Calculated properties

Calculations on Cu4Si in I-42m with DFT-PBEsol yield a lowest ω$_{opt}$(Γ) (< 0 if imaginary) of 52.00 1/cm.

With DFT-PBEsol, we obtain for LaCu$_3$ in R$\bar{3}$m a lowest ω$_{opt}$(Γ) (< 0 if imaginary) of 77.19 1/cm, a ρ$_{ph}$(300 K) in the ab plane of 20.94 uOhm cm, a phonon-limited electrical resistivity ρ$_c$ at room temperature of 58.43 uOhm cm, an electron-phonon coupling constant λ of 0.453 and an average distance an electron travels between collisions at room temperature of 4.762 nm.

Calculations on Cu$_3$PSe$_4$ in P$\bar{4}$3m (+0.5% (001) biaxial strain) with SevenNet-l3i5 (machine-learned potential) yield a lowest ω$_{opt}$(Γ) (< 0 if imaginary) of 38.32 1/cm.

Calculations on Be$_2$Cd$_3$STe$_4$ in Imm2 (pressurized to 6 GPa) with DFT-r2SCAN yield a lowest ω$_{opt}$(Γ) (< 0 if imaginary) of 16.38 1/cm, a one-third of the trace of the high-frequency dielectric tensor of 7.333 and a mean long-wavelength refractive index of 2.708.

With DFT-r2SCAN, we obtain for ordered In$_{0.4}$Ga$_{0.6}$As$_{0.4}$Sb$_{0.6}$ in R3m (-1% (10$\bar{1}$0) biaxial strain) a lowest ω$_{opt}$(Γ) (< 0 if imaginary) of 30.17 1/cm.

With DFT-PBEsol, we obtain for β-Al2TiO5 in Cmcm (+2.4% uniaxial strain along [010]) a lowest ω$_{opt}$(Γ) (< 0 if imaginary) of 156.0 1/cm, a one-third of the trace of the high-frequency dielectric tensor of 4.170 and a mean long-wavelength refractive index of 2.042. Measurements on unstrained Al2TiO5 (Cmcm) find a refractive index of 2.025 (at 589 nm, least principal value).

With PET-MAD-S 1.6 (machine-learned potential), we obtain for Zn2MgAsClI2 in Pm, No. 6 a lowest ω$_{opt}$(Γ) (< 0 if imaginary) of 33.66 1/cm.

Calculations on Ba$_2$SiO$_4$ in I4/mmm with DFT-PBEsol (remark: doubtful: two programs disagree under PBEsol) yield a lowest ω$_{opt}$(Γ) (< 0 if imaginary) of -172.7 1/cm.

With r2SCAN+D3(BJ), we obtain for AgAuN$_4$Te$_2$ in P$\bar{1}$ (under uniaxial strain of +1.5% in the [010] direction) (remark: doubtful: the cell isn't fully relaxed) a lowest ω$_{opt}$(Γ) (< 0 if imaginary) of 38.95 1/cm.

Calculations on Cs2V2TeSSe4 in P1 with DFT-PBEsol yield a lowest ω$_{opt}$(Γ) (< 0 if imaginary) of 32.31 1/cm.

With GFN1-xTB (tight binding), we obtain for W3MoS3Se5 in P3m1 (at 3 GPa) a lowest ω$_{opt}$(Γ) (< 0 if imaginary) of 20.67 1/cm.

Calculations on Y$_2$SnS in R$\bar{3}$m with DFT-HSE06 yield a lowest ω$_{opt}$(Γ) (< 0 if imaginary) of 99.29 1/cm.

With DFT-r2SCAN, we obtain for Y2S2Se in Immm (+2.25% shear strain between [010] and [100]) a lowest ω$_{opt}$(Γ) (< 0 if imaginary) of 65.31 1/cm.

Calculations on 1T-PtSe$_2$ in P$\bar{3}$m1 (strained +1.5% in shear between [11$\bar{2}$0] and [0001]) with optB88-vdW yield a lowest ω$_{opt}$(Γ) (< 0 if imaginary) of 161.1 1/cm.

With SevenNet-0 (machine-learned potential), we obtain for In$_2$Al$_5$P$_3$Sb$_4$ in R3m a lowest ω$_{opt}$(Γ) (< 0 if imaginary) of 22.00 1/cm.

Calculations on β-TiCu$_3$ ([100] axis strained by -1.5%, remaining dimensions unchanged) with PET-OMAD-S (machine-learned potential) yield a lowest ω$_{opt}$(Γ) (< 0 if imaginary) of 108.4 1/cm.